Simulation summary

| Formula | Symmetry | Case | Theory | Remark | Result |
|---|---|---|---|---|---|
| AuInSn | P42/mmc | Al_Sn center, on 1 of 8 sublattice sites | r2SCAN | doubtful | substitution energy E_sub -0.28 eV |
| Sc3Rh2In3 | P-62m | - | PBEsol | - | density of states within about 0.4 eV of the Fermi energy 0.618 states/eV per atom |